DFT results

| crystal | symmetry | system | theory | remark | result |
|---|---|---|---|---|---|
| V7Ru | Im-3m | Nb substituting for V (next to 8 V), 1 in 28 | GAM | - | substitution energy E_sub 0.4 eV |
| GeSi5 | C222 | neutral silicon vacancy defect (site 1 of 7), simulation box of 48 atoms | PBEsol | doubtful: it relaxed to a cell whose proportions differ from the given one's by over 8% | calculated HOMO-LUMO gap 0.000 eV |
| C14 Laves phase ScTc2 | P63/mmc | neutral scandium vacancy defect, supercell of 36 atoms, under scandium-rich conditions | PBEsol | - | E_form 4.5 eV |
| ZrPtZnIn | F-43m | - | SevenNet-l3i5 (machine-learned potential) | - | E_form -0.5 eV atom⁻¹ |
| InGaB2As4 | P1 | - | HISS | - | calculated E_gap 1.1 eV |
| ZrAuIn | P-62m | - | PBEsol | - | C33 163.6 GPa; C44 74.40 GPa; Hill-averaged Poisson ratio 0.315; speed of sound (longitudinal, polycrystalline) 4.329 km/s; transverse sound velocity vt of the polycrystalline aggregate 2.251 km/s; elastic-constant Debye temperature TD 275.4 K |
| Ca3Mg4Y2 | - | (0001) slab, film thickness ~10 Å, plane indexed on the ordered lattice, Sr replacing the outermost Ca atoms | PBEsol+SOC | - | electronic DOS in a window of about ±0.2 eV centered on the Fermi energy 1.041 states/eV per atom |
| Cu6InO8 | I4/mmm | N substituting for O, 1 in 16 | LDA | - | electronic DOS in a window of about ±0.4 eV centered on the Fermi energy 0.445 states/eV per atom |
| Ga3NAsSb | Cm | neutral Sb-on-Ga antisite (site 1 of 3), 36-atom cell | HSE06 | - | electronic DOS in a window of about ±0.4 eV centered on the Fermi energy 0.126 states/eV per atom |
| La2Ru3Co | R-3m | neutral lanthanum antisite on the cobalt site, 24-atom supercell, referenced to the pure elements | r2SCAN | doubtful: it includes the strain energy of another functional's geometry | E_form 2.1 eV |
| Nb4Sn3 | I4/mmm | - | PBEsol | - | electronic DOS in a window of about ±0.4 eV centered on the Fermi energy 0.570 states/eV per atom |
| purple plague (gold dialuminide) | - | vanadium replacing gold, 1 out of 8 | PBEsol | - | electronic DOS in a window of about ±0.4 eV centered on the Fermi energy 0.398 states/eV per atom |